Computed values

Crystal & Symmetry & System & Method & Remark & Result \\
\hline
AgBiAsI & Pmc2$_{1}$, #26 & - & PET-OMAD-S (machine-learned potential) & doubtful: it relaxed to a cell whose proportions differ from the given one's by over 8% & arithmetic mean of the Voigt and Reuss shear moduli 10.64 GPa; Hill-averaged Young's modulus 28.25 GPa; maximum zone-centre phonon frequency ω$_{max}$ of the modelled cell 173.9 cm⁻¹; isotropic Poisson ratio (VRH) 0.327; polycrystalline longitudinal sound velocity 2.342 km s⁻¹; polycrystalline transverse sound velocity 1.188 km s⁻¹ \\
InBNSb & R3m, #160 & - & PET-MAD-S 1.6 (machine-learned potential) & - & arithmetic mean of the Voigt and Reuss shear moduli 35.37 GPa; Hill-averaged Young's modulus 93.62 GPa; C$_{11}$ 177.7 GPa; C$_{12}$ 47.51 GPa; C$_{13}$ 35.36 GPa; C$_{33}$ 204.2 GPa \\
Ba$_{2}$ZrSnO$_{6}$ & P4/mmm, #123 & - & MACE-MPA-0 (machine-learned potential) & - & arithmetic mean of the Voigt and Reuss shear moduli 82.98 GPa; Hill-averaged Young's modulus 207.5 GPa; C$_{11}$ 250.3 GPa; C$_{12}$ 91.17 GPa; C$_{13}$ 77.96 GPa; C$_{33}$ 251.9 GPa \\
PbSi$_{4}$C$_{5}$ & P3m1, #156 & - & PET-OMAD-S (machine-learned potential) & - & arithmetic mean of the Voigt and Reuss shear moduli 128.1 GPa; Hill-averaged Young's modulus 311.2 GPa; C$_{11}$ 378.3 GPa; C$_{12}$ 96.14 GPa; C$_{13}$ 62.08 GPa; C$_{33}$ 440.4 GPa \\
cristobalite-type boron orthophosphate & I-4, #82 & on the lattice of BAsO4 & DFT-PBEsol & - & arithmetic mean of the Voigt and Reuss shear moduli 59.10 GPa; Hill-averaged Young's modulus 123.0 GPa; C$_{11}$ 135.8 GPa; C$_{12}$ -48.96 GPa; C$_{13}$ 26.78 GPa \\
MgZnSe$_{2}$ & Cm, #8 & - & MACE-MPA-0 (machine-learned potential) & - & arithmetic mean of the Voigt and Reuss shear moduli 19.61 GPa; Hill-averaged Young's modulus 51.94 GPa; isotropic Poisson ratio (VRH) 0.324; polycrystalline longitudinal sound velocity 4.327 km s⁻¹; polycrystalline transverse sound velocity 2.206 km s⁻¹; Debye temperature from elastic constants 250.0 K \\
HfNbTiN$_{3}$ & P3m1, #156 & - & PET-OMat-S (machine-learned potential) & - & arithmetic mean of the Voigt and Reuss shear moduli 126.7 GPa; Hill-averaged Young's modulus 327.6 GPa; C$_{11}$ 413.6 GPa; C$_{12}$ 158.2 GPa; C$_{13}$ 212.5 GPa; C$_{33}$ 385.3 GPa \\
TaNb4N5 & Cm & - & PET-MAD-S 1.6 (machine-learned potential) & - & arithmetic mean of the Voigt and Reuss shear moduli 203.6 GPa; Hill-averaged Young's modulus 486.4 GPa; isotropic Poisson ratio (VRH) 0.194; polycrystalline longitudinal sound velocity 7.524 km s⁻¹; polycrystalline transverse sound velocity 4.634 km s⁻¹; Debye temperature from elastic constants 686.5 K \\